DFT results

Calculations on MAX-phase V2GeC with DFT (PBEsol) (remark: without LO-TO splitting) yield an ω_max(Γ) of 700 cm⁻¹.
With rVV10, we obtain for rock-salt RbI (space group Fm-3m) an isotropic shear modulus of 5.75 GPa, a polycrystalline Young's modulus E of 15.1 GPa, a polycrystalline Poisson's ratio ν of 0.309, a C11 of 34.3 GPa, a C12 of 2.6 GPa and a C13 of 2.6 GPa. In experiments on it, the shear modulus is 4.99 GPa (rock salt, 295 K, Hill average of measured single-crystal constants, ultrasonic pulse), the Young's modulus is 13 GPa (polycrystal, 298 K), the Poisson's ratio is 0.31 (polycrystal, 298 K), the C11 is 25.6 GPa (single crystal, 298 K, adiabatic) and the C12 is 3.78 GPa (B1, single crystal, 298 K, adiabatic).
With HSE06+D3, we obtain for violet tungsten oxide (W18O49) (space group P2/m) a net spin moment of 0.00 Bohr magnetons per atom.
With vdW-DF2, we obtain for potassium triniobate (KNb3O8) (space group Cmcm) a formation energy per atom of -2.98 eV/atom.